Q: What does B1WC give for Cs2SnBrClI2 in C2/m?
A: The computed electronic band gap is 2.0 eV.

Task: estimate the HSE12s result for AsBaCu in No. 194.
Answer: density of states within about 0.4 eV of the Fermi energy 0.051 states/eV per atom

Q: What does hybrid DFT (HSE06) give for the BiInSe2(10-10) surface in No. 166 (film 8.5 angstroms in thickness) (remark: doubtful: it includes the strain energy of another functional's geometry)?
A: The specific surface energy is 0.3 J/m².

Task: estimate the hybrid DFT (HSE06) result for the rock-salt ScSe(110) surface in No. 225 (film 21.0 angstroms in thickness).
Answer: work function Φ 3.0 eV

Task: estimate the PET-MAD-S 1.6 (machine-learned potential) result for the Ag2GeHgSeTe3(010) surface in No. 8 (film 13.3 angstroms in thickness).
Answer: specific surface energy 0.3 J/m²

Task: estimate the DFT (r2SCAN) result for the neutral Hf_Pt defect in Hf5Pt3 in No. 193 (supercell size: 32 atoms, chemical potential limit: Pt-rich).
Answer: E_f 5.2 eV

Task: estimate the DFT (r2SCAN) result for the Ta_W defect in hexagonal Laves phase Be2W (1-in-12 replacement).
Answer: cell parameter a 4.455 angstrom, c lattice constant 7.319 angstrom, average of the 16 shortest interatomic distances from the doping site 2.659 angstrom and atomic volume change ΔΩ/Ω0 0.873 %

Q: What does BLYP give for Zr3IrN in Cmcm?
A: The density of states within about 0.4 eV of the Fermi energy is 0.635 states/eV per atom.